Simulation summary

r2SCAN meta-GGA predicts that Rb2CrO4 in Pnma, #62 has a compression modulus of 28 GPa. r2SCAN+U predicts that the (001) surface of KYMnWO6 in P21 has a valence band maximum below the vacuum level of 2.9 eV. r2SCAN+rVV10 gives ilmenite NaBiO3 a m_e* of 0.40 m_e. r2SCAN+U predicts that Mn(BF4)F in C2/c has a formation enthalpy of -3.0 eV per atom. r2SCAN+rVV10 predicts that MnGa3(NO2)4(NO3)16 in P1, #1 has a compression modulus of 19 GPa. r2SCAN, against HSE06's band edges predicts that a V_{Be} center in BeGeAsP in Cc, #9 has a donor depth below E_c of 1.24 eV, an energy of the defect's acceptor level (E_VBM = 0) of 0.57 eV and a min(E_T − E_V, E_C − E_T) for the deepest defect level of 0.57 eV. HSE06 hybrid DFT gives Li2SnSe3 in Cc, #9 a computed minimum vertical gap between the valence and conduction bands of 2.21 eV and a computed band-gap energy (incl. SOC) of 2.12 eV. r2SCAN+rVV10 predicts that Nb3As5O15 in Pnc2, #30 has an average volume per atom of 13 Å³ per atom. r2SCAN meta-GGA predicts that a (101)-oriented CaCu2Si2 surface in I4/mmm, #139 has an E_vac − E_F of 2.7 eV. r2SCAN meta-GGA predicts that FeGa15Si16O48 in P31m, #157 has a ρ of 4.20 g/cm^3, an E_hull (compound itself excluded from the hull) of 83 meV/atom and a cohesive energy per atom of 5.67 eV per atom. r2SCAN meta-GGA gives La4Sb3S in P2/c, #13 an average volume per atom of 33 Å³ per atom. r2SCAN+rVV10 predicts that Sr4Se3 in R-3m, #166 has a modulus of rigidity (G) of 19 GPa and a Young's modulus of 49 GPa.